PBEsol predicts that Mg4S2SeTe [P3m1] (+2% isotropic strain within the (0001) plane) has an energy relative to the unstrained structure of 4.183 meV per atom and an average in-plane stress (tensile positive) of 1.255 GPa.
EAM (force field) gives Mo6Ta2W [C2/m] (-2% uniaxial deformation along [001]) an energy relative to the unstrained structure of 6.141 meV per atom and a uniaxial tensile stress (negative in compression) of -6.097 GPa.
PBEsol gives MgRuIn [Amm2] (-1.2% biaxial strain in the (001) plane) an energy relative to the unstrained structure of 3.626 meV per atom and an average in-plane stress (tensile positive) of -2.885 GPa.
rigid-ion Morse (force field) gives Ruddlesden-Popper Ba2ZrO4 [I4/mmm] (+3% uniaxial strain along [001]) an energy relative to the unstrained structure of 7.753 meV per atom and a uniaxial tensile stress (negative in compression) of 4.611 GPa.
OFR2 predicts that ScInPbCl6 [P312] (+0.5% uniaxial strain along [0001]) has an energy relative to the unstrained structure of 0.459 meV per atom and a uniaxial tensile stress (negative in compression) of 0.042 GPa.
PET-OMat-S (machine-learned potential) gives chalcopyrite CdGeAs2 [I-42d] (-1.5% biaxial strain in the (110) plane) an energy relative to the unstrained structure of 3.590 meV per atom and an average in-plane stress (tensile positive) of -1.478 GPa.
r2SCAN gives wolframite-type GaTaO4 [P2/c] (+2% biaxial strain in the (010) plane) an energy relative to the unstrained structure of 10.01 meV per atom and an average in-plane stress (tensile positive) of 7.468 GPa.
PET-OMat-S (machine-learned potential) predicts that CaPdPO6 [P312] (-2.4% biaxial strain in the (0001) plane) has an energy relative to the unstrained structure of 14.03 meV per atom and an average in-plane stress (tensile positive) of -8.140 GPa.
PET-OMat-S+D3(BJ) (machine-learned potential) predicts that C8H10 [Pbca] (-4.5% biaxial strain in the (100) plane) (remark: doubtful: it relaxed to a cell whose proportions differ from the given one's by over 8%) has an energy relative to the unstrained structure of 1.273 meV per atom and an average in-plane stress (tensile positive) of -0.412 GPa.
PET-OMAD-S (machine-learned potential) predicts that HfO3Sr [Cmcm] (+1% uniaxial deformation along [100]) has an energy relative to the unstrained structure of 0.522 meV per atom and a uniaxial tensile stress (negative in compression) of 0.798 GPa.
PBEsol gives Ga2Al2B3As7 [R3m] (+3% biaxial strain in the (0001) plane, other dimensions held) an energy relative to the unstrained structure of 20.06 meV per atom and an average in-plane stress (tensile positive) of 5.367 GPa.
PET-OMat-S (machine-learned potential) gives M-GdNbO4 (-1% uniaxial deformation along [010]) an energy relative to the unstrained structure of 0.598 meV per atom and a uniaxial tensile stress (negative in compression) of -1.541 GPa.
LAK gives 3R-AlCuO2 (+1% uniaxial deformation along [0001]) an energy relative to the unstrained structure of 1.567 meV per atom and a uniaxial tensile stress (negative in compression) of 5.493 GPa.
PET-OMAD-S (machine-learned potential) gives W2Ir4CuNi [P4/nmm] (+1.5% biaxial strain in the (001) plane) an energy relative to the unstrained structure of 7.058 meV per atom and an average in-plane stress (tensile positive) of 5.407 GPa.
r2SCAN gives ordered Cs0.75Na0.25Te [Immm] (-0.8% uniaxial deformation along [001]) an energy relative to the unstrained structure of 0.235 meV per atom and a uniaxial tensile stress (negative in compression) of -0.176 GPa.
PBEsol gives CoFe5Ni2 [I4/mmm] (under biaxial strain of +2% in the (001) plane, other dimensions fixed) (remark: doubtful) an energy relative to the unstrained structure of 10.99 meV per atom.
r2SCAN predicts that Al2As3In2N [Amm2] (+4.5% [100]/[001] shear strain) has an energy relative to the unstrained structure of 5.735 meV per atom and a tangential stress of 1.895 GPa.
PBEsol gives CoGaGe [P4/nmm] (+2.4% isotropic strain within the (001) plane) (remark: doubtful) an energy relative to the unstrained structure of 11.46 meV per atom.
PET-OMat-S (machine-learned potential) gives Ni2PdPt2Ru [P4/mmm] (+1% isotropic strain within the (001) plane) an energy relative to the unstrained structure of 2.151 meV per atom and an average in-plane stress (tensile positive) of 2.463 GPa.
r2SCAN predicts that tetragonal CaO3Ti [I4/mcm] (under biaxial strain of -4.5% in the (001) plane, other dimensions fixed) has an energy relative to the unstrained structure of 67.52 meV per atom and an average in-plane stress (tensile positive) of -23.22 GPa.
MACE-MPA-0 (machine-learned potential) predicts that NO2Tl [P3_121] (+2.4% isotropic strain within the (0001) plane) has an energy relative to the unstrained structure of 1.545 meV per atom and an average in-plane stress (tensile positive) of 0.542 GPa.
r2SCAN+D3(BJ) gives Sn2PtS6 [C2/m] (-1.5% biaxial strain in the (001) plane, other dimensions held) an energy relative to the unstrained structure of 3.953 meV per atom and an average in-plane stress (tensile positive) of -1.913 GPa.
r2SCAN gives As2Ga3N [I-4m2] (+0.8% isotropic strain within the (001) plane) an energy relative to the unstrained structure of 1.161 meV per atom and an average in-plane stress (tensile positive) of 1.248 GPa.
GFN1-xTB (tight binding) predicts that ordered Sn0.5Si0.125Ge0.375 [R3m] (+0.75% uniaxial deformation along [0001]) has an energy relative to the unstrained structure of 0.285 meV per atom and a uniaxial tensile stress (negative in compression) of 0.570 GPa.
PET-OMat-S (machine-learned potential) predicts that GdH3 [P6_3/mmc] (under biaxial strain of +2% in the (0001) plane, other dimensions fixed) has an energy relative to the unstrained structure of 5.759 meV per atom and an average in-plane stress (tensile positive) of 4.336 GPa.
PBEsol predicts that MoRh3Al2 [P4/mmm] (-0.75% uniaxial strain along [001]) has an energy relative to the unstrained structure of 0.569 meV per atom and a uniaxial tensile stress (negative in compression) of -1.918 GPa.
r2SCAN predicts that In2Sn7 [P-31m] (under biaxial strain of +1% in the (0001) plane, other dimensions fixed) (remark: doubtful) has an energy relative to the unstrained structure of 2.284 meV per atom.
PBEsol predicts that Ca4SSb2 [I-42d] (-0.5% isotropic strain within the (001) plane) has an energy relative to the unstrained structure of 0.507 meV per atom and an average in-plane stress (tensile positive) of -0.533 GPa.
CHGNet 0.3.0 (machine-learned potential) gives orthorhombic perovskite KNbO3 (+3% [001]/[100] shear strain) an energy relative to the unstrained structure of 2.240 meV per atom and a tangential stress of 1.724 GPa.
HSE06 predicts that AgBaBiSr [F-43m] (-2% isotropic strain within the (111) plane) has an energy relative to the unstrained structure of 5.354 meV per atom and an average in-plane stress (tensile positive) of -1.174 GPa.
MACE-MPA-0 (machine-learned potential) predicts that TiCo5 [F-43m] (+2.25% biaxial strain in the (001) plane, other dimensions held) has an energy relative to the unstrained structure of 15.85 meV per atom and an average in-plane stress (tensile positive) of 8.828 GPa.
PBEsol predicts that GaIn2S [Cmcm] (under biaxial strain of -3% in the (010) plane, other dimensions fixed) (remark: doubtful) has an energy relative to the unstrained structure of 16.32 meV per atom.